DFT results

Sr₂PdAu₃Ge₄ [P4̄m2] | r2SCAN | width of the energy range where the principal components of Re ε differ in sign 0.00 eV | mean imaginary part of the interband dielectric function from 800 to 2500 nm 31
La₃Mg₂Pd₂Si₄ [Immm] | r2SCAN | Si–Si nearest-neighbor distance 2.41 Å | minimum Pd–Si interatomic distance 2.46 Å | minimum Mg–Si interatomic distance 2.74 Å | minimum La–Pd interatomic distance 3.21 Å | minimum La–Si interatomic distance 3.25 Å
YBrCl2 [C2/m] | r2SCAN+rVV10 | average volume of yttrium atoms by Bader partitioning 14.1 Å^3 | average volume of bromine atoms by Bader partitioning 41.1 Å^3 | average volume of chlorine atoms by Bader partitioning 34.0 Å^3
nickel orthosilicate [Pnma] | HSE06 | calculated minimum direct energy gap 5.16 eV
MoCo₂ [Cmcm] | r2SCAN | maximum local spin magnetic moment μ_spin within a sphere 1.43 Bohr magnetons
NiAu₂GaO₄ [P3̄m1] | r2SCAN+U | intraband plasma frequency 2.54 eV | RMS Fermi velocity 2.94 ×10⁵ m/s | bulk resistivity × electron mean free path 27.0 ×10⁻¹⁶ Ω m² | lowest plasma frequency ωp 0.79 eV | maximum plasma frequency 3.06 eV | ρλ along the most favorable axis 19.5 ×10⁻¹⁶ Ω m²
RhPtZn₂ [Fm3̄m] | r2SCAN | bare intraband plasma frequency ħω_p 6.03 eV | ħω of the lowest plasmon 19.43 eV | quasi-static Q_LSPR (−ε1/ε2) at 633 nm 0.08 | solar absorptance at zero transmittance 41 % | luminous transmittance T_lum for a 10 nm thin film 26 % | mean imaginary part of the interband dielectric function from 800 to 2500 nm 18
La₄SiAsSe₂ [P2/m] | r2SCAN+rVV10 | ΔEf -1.8 eV atom⁻¹
Ba3H5I [Cmcm] | r2SCAN | average electron effective mass 0.57 m₀
Mg₄NiGa₃ [Pmm2] | r2SCAN | ε2 at 0.5 eV excluding the intraband (Drude) term 92 | ε2 at 0.75 eV excluding the intraband (Drude) term 51 | ε2 at 1 eV excluding the intraband (Drude) term 30 | ε2 at 1.25 eV excluding the intraband (Drude) term 27 | ε2 at 1.5 eV excluding the intraband (Drude) term 30 | ε2 at 2 eV excluding the intraband (Drude) term 25
SrMgAl [Pnma] | r2SCAN | average volume of strontium atoms by Bader partitioning 22.5 Å^3 | average volume of magnesium atoms by Bader partitioning 12.1 Å^3 | average volume of aluminum atoms by Bader partitioning 52.0 Å^3
FeWCl₅ [C2/c] | HSE06 | calculated E_gap 2.9 eV